When wurtzite ZnO alloyed with Li and Ga at 16.7% and 16.7% of the cation sites, respectively (stress-free, one quasi-random Zn32Li8Ga8O48 cell, uniform polarization reversal through the layered hexagonal structure) is calculated with r²SCAN+rVV10, the anion switching displacement relative to the cations (mean) is 1.220 angstrom and the path-averaged effective charge of an anion is -2.01 e.

When Ru substituting for Ti at the coincidence interface of C54 TiSi2(001) with Ta-terminated WC-type TaN(0001) (one solute atom per 1.38 nm², matched at 7:19 surface cells, rotated by 4.2°, TaN strained by -1.2% and -1.8%, with a the shortest axis and c the longest) is calculated with RPBE (remark: the same calculation in r2SCAN missed its lab check; an idealized interface, with no sites tried inside the TaN; the conductor would break within itself first), the free-surface minus interface segregation energy per solute atom (Rice-Wang, negative = embrittling), with the solute on the TaN fracture surface is 1.05 eV.

We ran RPBE//r²SCAN+rVV10 on the reaction SiH3CH3(g) → SiH2CH3* + H* (dissociative adsorption; SiH2CH3 goes to the C atom and H to the Si atom) at two bonded surface atoms (bare Si and bare C) on otherwise H-terminated 4H-SiC(11-20) (1.07 nm² cell) (remark: not checked against measurements) and found that its pre-reaction adsorption energy (negative = energetically favorable) is 0.10 eV and its energy of reaction from isolated reactants to product is -1.65 eV.

When a native O interstitial paired with In-site Ti in bixbyite In2O3 (charge -1, C1 symmetry, local vibrational mode: the 2nd highest of 4, mostly of atoms other than the defect's O) is calculated with RPBE at r²SCAN's lattice (remark: its lab check passed, but had no case like this), the harmonic vibrational frequency is 698 cm-1.

We ran PBEsol ΔSCF on r²SCAN+rVV10 geometries on a surface Si atom (bonded to 3 Si, and to O of the adsorbate; 0.3 Å below the adsorbate-free surface's top heavy atom; one of 2 alike) beside reacted RuO4 (inserted into a surface Si-Si bond) on adsorbate-free Si(100) with buckled Si-Si dimers in a p(2×2) arrangement (coverage 0.85 per nm²) (remark: its lab check passed, but had no case like this; other products may be lower) and found that its Si 2p3/2 core ionization energy (relative to the vacuum level of the surface with no adsorbate, calibrated using one experimental peak) is 104.54 eV and its Si 2p3/2 binding energy shift relative to the substrate peak is 0.20 eV.

When wet-chemical Ge-H bond oxidation by aqueous H2O2 in a Ge(GeH3)(SiH3)2-H cluster representing SiGe (3 further explicit waters, etchant at 1 mol/L, one-step oxidation) is calculated with ωB97M-V/C-PCM//B3LYP-D4 (remark: this method missed its lab check; the change with temperature is unreliable; B3LYP-D4 and ωB97M-V disagree, so the saddle may be misplaced; probably too high, as this functional overestimates saddles with a long O-O bond; ωB97M-V's barriers for Ge and SiGe are far above those from measured etch rates), the log₁₀(k_TST/s⁻¹) per bond (80 °C, [etchant] = 1 M) is -13.7.

When the gas-phase protolysis Pt(CH3)2Cp(OH) + H2O → Pt(CH3)Cp(OH)2 + CH4 is calculated with PBE0-D3(BJ)//ωB97X-D3(BJ) (remark: the same calculation in ωB97M-V missed its lab check on activation energies; part of the path wasn't followed, so the barrier may be higher), the activation enthalpy at 298 K relative to the separated reactants on the singlet surface is 157.3 kJ/mol.

When an O atom (bonded to 4 Zn; 3.84 Å from the defect) at an O vacancy (charge +2; the missing O was bonded to 1 In and 3 Zn; nearest metals Zn at 2.2 Å, Zn at 2.2 Å, In at 2.6 Å, Zn at 2.6 Å and Zn at 3.5 Å) in amorphous In-Zn oxide (In:Zn = 1:3) is calculated with HSE06 on r²SCAN geometries (remark: such values missed their lab check; a learned potential made the glass), the ¹⁷O QCC (C_Q) is -1.42 MHz.

We ran harmonic transition-state theory on rev-vdW-DF2 on the Rh(111) surface step CH3CH2I(a) → CH2CH2I(a) + H(a) (1.9 MeCp/nm² preadsorbed) (1.57 nm² cell) (remark: this method missed its lab check on clean surfaces' barriers; only an estimate, as no saddle converged; may be too fast, as any rise to the separated fragments isn't counted; a reactant or product has no intact minimum; further bonds break past the saddle) and found that its log10 k_f(200 °C) in s⁻¹ is 4.0, its log10 k_f(300 °C) in s⁻¹ is 5.5 and its log10 k_f(400 °C) in s⁻¹ is 6.5.

We ran rev-vdW-DF2 on the band of the Hf-Cl stretch of Cl bonded to Hf (the higher in wavenumber of 2 such; one mode per cell) at the reacting site after the step O-HfCl3* + MeOH → O-HfCl2(OMe)* + HCl (earlier: HfCl4 binds at O-H and loses Cl as HCl) on α-cristobalite SiO2(101) slab bearing 4.9 single silanols (≡Si-OH) per square nanometer of surface (1.6 nm² cell) (remark: not checked against measurements; the product may have lower forms; less sure, as it couples to atoms that were held) and found that its infrared intensity I_⊥ (per cell, field perpendicular to the surface plane) is 30 km/mol.

When gaseous MoF5(SMe) (name: pentafluoro(methanethiolato)molybdenum) is calculated with binary-encounter-Bethe (BEB) theory on G0W0 levels//ωB97X-D3(BJ) (remark: not checked against measurements), the peak electron-impact total ionization cross section (TICS) is 16.3 Å² and the electron energy at the ionization cross section maximum is 98 eV.

We ran r2SCAN on Mg_i in amorphous SrTiO3 (charge +2, mean over cells) (remark: a learned potential made the glass) and found that its Bader charge on the magnesium (Mg) atom before migration is 1.73 e, its total magnetization at the starting point of the migration path is 0.0 μB, its distance from Mg to its nearest atom at the start of migration is 1.93 angstrom and its distortion energy of the amorphous matrix in the initial state of migration is 2.74 eV.

When the ligand transfer F* + GeCl4 → Cl* + GeFCl3, which hands Cl to a top Sn atom (originally bonded to 6 F) on (001) surface of SnF4 (1.65 nm² cell) is calculated with transition-state theory on rev-vdW-DF2//r²SCAN+rVV10 (remark: r2SCAN+rVV10 missed its lab check on barriers), the log10 of the gas-surface reaction rate per open site in s⁻¹ at 1 Torr and 150 °C, gas phase as the initial state is -7.5, the log10 of the gas-surface reaction rate per open site in s⁻¹ at 1 Torr and 250 °C, gas phase as the initial state is -6.0, the log10 of the gas-surface reaction rate per open site in s⁻¹ at 1 Torr and 350 °C, gas phase as the initial state is -4.9, the log10 k (k in s⁻¹) at 150 °C, starting from the adsorbed state is 1.6, the log10 k (k in s⁻¹) at 250 °C, starting from the adsorbed state is 3.5 and the log10 k (k in s⁻¹) at 350 °C, starting from the adsorbed state is 4.8.

When an ordered monolayer of the thiol C10H5F17S (R-SH → RS* + H*, R = 1H,1H,2H,2H-perfluorodecyl, H* on a surface anion) on uncoated rutile-phase SnO2(110) (3.11 molecules per nm², 2 per cell) is calculated with r²SCAN+rVV10 on rev-vdW-DF2 geometries (remark: this kind of calculation missed its lab check; sensitive to the slab's thickness; such changes were mostly too negative), the work function change upon coating (vacuum level shift, no band bending) is -0.21 eV.

We ran ωB97M-V/SMD//B3LYP-D4 on the first intermediate in the aqueous cleavage of the Ge-O bond of Ge(GeH3)2(OH)-OGeH3 (a cluster model of germanium's native oxide) by H3PO4 (3 further explicit waters, etchant at 1 mol/L, associative path; at this point: adduct) and found that its WBI of the Ge–O bond to the leaving group is 0.72, its IAO charge on the central Ge atom is 0.86 e and its IAO atomic charge on the departing O atom is -0.87 e.

We ran ωB97X-D3(BJ) on gaseous Co(MeCp)(C4H6)⁻ (doublet, rearranged, anion of: (butadiene)(methylcyclopentadienyl)cobalt) (remark: a ground state's spin is unsure) and found that its vibrational zero-point energy is 5.332 eV.

When the Σ5 (110)/(7-10)[001] asymmetric tilt grain boundary in bcc Fe is calculated with r2SCAN (remark: not checked against measurements; r2SCAN probably overstates its magnetism), the W_sep (to plain, relaxed crystal faces) is 3.47 J/m^2.

When the reaction Ru(cymene)(chd)* → Ru(cyclo[CH2CHCHCHCHCH])(cymene)* + H* on Ru(10-15) precovered with 5.9 O per nm² (1.69 nm² cell, chd: 1,3-cyclohexadiene, cymene: p-cymene) is calculated with r²SCAN+rVV10//rev-vdW-DF2 (remark: the same calculation in rev-vdW-DF2 missed its lab check on clean surfaces' barriers; the barrier may be far too high, as the path may not begin at the reactant's lowest pose; the layer rearranges into a higher form than its reference, and a lower one may exist; the search may have missed a lower arrangement of the layer; it binds differently on the clean surface), the ΔE_TS relative to the clean surface (gas-phase reference for both) is 3.40 eV.

We ran HSE06 on Ca on Hf's site next to Ti on Hf's site in monoclinic HfO2 (P21/c) (charge -1, spin 1/2, about C1 symmetry, nucleus: O with 3 Hf at 2.15 to 2.18 Å and 1 O at 2.16 Å, with the most spin) (remark: this charge is never the stable one) and found that its ¹⁷O principal hyperfine coupling constant (smallest in magnitude) is 20.9 MHz, its ¹⁷O principal hyperfine coupling constant (middle by magnitude) is 22.0 MHz, its largest-magnitude principal value of the ¹⁷O hyperfine tensor is -255 MHz and its core-polarisation term of the isotropic ¹⁷O HFCC is 79.1 MHz.

When interstitial Pd in zinc-blende GaAs (F-43m) (in the lowest form on its migration path) is calculated with HSE06 (remark: a rival form or path lies close; the same calculation in r2SCAN missed its lab check), the relaxation volume ΔV_rel of the 0 charge state is 14.6 Å3.

We ran RPBE on an Ag-vacancy complex in bcc Ta (in the lowest form on its migration path) (remark: the same calculation in PBEsol missed its lab check) and found that its trace of the relaxation volume tensor is -8.8 Å3.

We ran RPBE on rescaled r²SCAN geometries on an unsupported (110) film with a thickness of 1.86 nm, made of RuSi (Pm-3m) (9 atomic layers) (remark: not checked against measurements) and found that its excess energy with respect to bulk at 0 K is 0.122 eV per atom and its surface excess energy based on nominal area at 0 K is 1.43 J/m^2.

When crystalline GaAlAs2 (P-4m2) with 6.8×10²⁰ cm⁻³ of Si impurities at 6.25% Al-site occupancy (ordered alloy, periodic array of neutral dopants, at the undoped r2SCAN lattice) is calculated with r2SCAN (remark: the same calculation in HSE06 missed its lab check), the relative change in optical effective mass due to spin-orbit coupling for the undoped host with rigid bands at the same electron density is 0.0 %.

We ran HSE06 + transition-state theory with r²SCAN prefactors on H at an interstitial site in amorphous In-Sn oxide (In:Sn = 9:1 at. ratio) (mean over sites) (remark: a learned potential made the glass; not checked against measurements; in r2SCAN it would probably ionise first at some sites; a larger cell would probably lower r2SCAN's barrier at some sites) and found that its log₁₀ Γ (Γ in s⁻¹), minimum-barrier H hop between metal sites, charge -1, T = 100 °C is 2.9, its log₁₀ Γ (Γ in s⁻¹), minimum-barrier H hop between metal sites, charge -1, T = 250 °C is 5.8 and its log₁₀ Γ (Γ in s⁻¹), minimum-barrier H hop between metal sites, charge -1, T = 400 °C is 7.4.